DFT results

Crystal & Space group & Case & Functional & Remark & Formation enthalpy [eV] \\
\hline
HfPd4In3 & I4/mmm & neutral Pd-on-Hf antisite, 32-atom cell, from the pure elements & r2SCAN+SOC & doubtful: it includes the strain energy of another functional's geometry & 1.0 \\
monoclinic AlIn2N3 & Cm & neutral In vacancy (site 3 of 4), 36-atom cell, μi = μi(pure element) & SevenNet-0 (machine-learned potential) & - & 5.4 \\
InAlPSb & P3m1 & neutral Al interstitial, 36-atom cell, from the pure elements & GGA-PBEsol & - & 1.4 \\
rhombohedral Be2Se5Zn3 & R3m & neutral Se vacancy (site 4 of 5), 40-atom cell, μi = μi(pure element) & HSE06 hybrid DFT & - & 5.3 \\
monoclinic Ag2CaCu9 & C2/m & neutral O at an interstitial site, 36-atom cell, μi = μi(pure element) & GGA-PBEsol & - & -0.9 \\
orthorhombic Ga2IrZr & Cmcm & neutral B at an interstitial site, 32-atom cell, μi = μi(pure element) & r2SCAN+SOC & doubtful & 1.6 \\
tetragonal Pt3V2 & I4/mmm & neutral Pt-on-vanadium antisite defect, 25-site supercell, μ_Pt at the Pt-rich limit & r2SCAN+SOC & doubtful: it includes the strain energy of another functional's geometry & -0.4 \\
Pt2SSe3 & - & neutral Se vacancy (site 6 of 6) in a sheet, 36-atom cell, μi = μi(pure element) & r2SCAN+SOC & doubtful: it includes the strain energy of another functional's geometry & 2.1 \\
monoclinic O8SiTi3 & P2/m & neutral Ti-on-Si antisite defect, 48-atom cell, μi = μi(pure element) & r2SCAN+D3(BJ) & - & -1.5 \\
rhombohedral C5Ti3Zr2 & R-3m & neutral Ti-on-Zr antisite defect, 40-atom cell, μi = μi(pure element) & r2SCAN meta-GGA & - & 0.1 \\
tetragonal CuIn4Ir & P4/mmm & neutral In-on-Cu antisite defect, 24-atom cell, μi = μi(pure element) & r2SCAN meta-GGA & - & 0.5 \\
tetragonal CrMoTa4 & P4/mmm & neutral Ta-on-Mo antisite defect, 24-atom cell, μi = μi(pure element) & SevenNet-l3i5 (machine-learned potential) & - & 0.6 \\
Sc6Rh5Ge & Immm & neutral Rh vacancy (site 1 of 3), 24-atom cell, from the pure elements & r2SCAN-L & doubtful: it includes the strain energy of another functional's geometry & 1.8 \\
In5N2P3 & Cm & neutral P vacancy (site 3 of 3), 30-atom cell, from the pure elements & HSE06 hybrid DFT & doubtful: it includes the strain energy of another functional's geometry & 2.2 \\
rhombohedral As3Cd4K & R-3m & neutral As-on-Cd antisite defect (4-fold site), 32-atom cell, μi = μi(pure element) & OFR2 & doubtful: it includes the strain energy of another functional's geometry & 1.4 \\
Al3PAsSb & C222 & neutral P-on-As antisite, 72-atom cell, from the pure elements & GGA-PBEsol & - & -0.2 \\
hexagonal CuMg3Si2Y3 & P-62m & neutral Mg-on-Si antisite defect, 27-atom cell, μi = μi(pure element) & PET-OMAD-S (machine-learned potential) & - & 2.6 \\
triclinic bismuth(III) sulfide (Bi2S3) & P-1 & neutral Bi vacancy (site 1 of 3), 30-site supercell, μ_Bi at the Bi-rich limit & r2SCAN meta-GGA & - & 2.9 \\
NbW2Mo2S10 & - & neutral S vacancy (next to 2 Mo and 1 Nb) in a sheet, 30-atom cell, from the pure elements & SevenNet-l3i5 (machine-learned potential) & - & 2.1 \\
ceria (cerium dioxide) & Fm-3m & neutral N at an interstitial site, 24-site supercell, μ_O at the O-rich limit & r2SCAN meta-GGA & - & 5.0 \\
monoclinic Ge4Pd3Rh & Pm & neutral Ge vacancy (site 2 of 4), 32-atom cell, μi = μi(pure element) & HSE06 hybrid DFT & doubtful: it includes the strain energy of another functional's geometry & 2.0 \\
PtPd5 & C2/m & neutral H interstitial, 36-atom cell, Pt-rich & PET-OMat-S (machine-learned potential) & - & 0.0 \\
Ag3Al & P4/mmm & neutral Ag vacancy (site 3 of 4), 32-atom cell, Al-rich & GGA-PBEsol & - & 0.7 \\
monoclinic Ga4In4Se7Te & Pm & neutral O at an interstitial site, 32-atom cell, μi = μi(pure element) & rVV10 & - & -2.2 \\
Ga5InSe5Te & - & neutral In-on-Ga antisite defect (site 1 of 5) in a sheet, 36-atom cell, μi = μi(pure element) & PET-OMat-S (machine-learned potential) & - & 0.3 \\
triclinic C6Hf4TaV & P1 & neutral vanadium-on-Hf antisite defect (site 3 of 4), 36-atom cell, μi = μi(pure element) & r2SCAN+SOC & doubtful: it includes the strain energy of another functional's geometry & 1.9 \\
cubic Ba2O6RuTi & Fm-3m & neutral Ru-on-Ti antisite defect, 40-atom cell, μi = μi(pure element) & SevenNet-l3i5 (machine-learned potential) & - & 7.1 \\
cubic HInO2 & P213 & neutral H vacancy, 64-atom cell, μi = μi(pure element) & GGA-PBEsol & - & 2.8 \\
rhombohedral InRhSrZn & R3m & neutral Rh-on-In antisite defect, 32-atom cell, μi = μi(pure element) & GGA-PBEsol & - & 0.7 \\
cubic HfMoRhZr & F-43m & neutral Zr vacancy, 32-atom cell, μi = μi(pure element) & MACE-MPA-0 (machine-learned potential) & - & 4.0 \\
hexagonal SeTe3W2 & P-6m2 & neutral Se-on-W antisite defect (site 3 of 3), 48-atom cell, μi = μi(pure element) & rev-vdW-DF2 & doubtful: it includes the strain energy of another functional's geometry & 1.8 \\
Ag5Pb2O6 & P-31m & neutral O interstitial, 39-atom cell, from the pure elements & GGA-PBEsol & - & 0.9 \\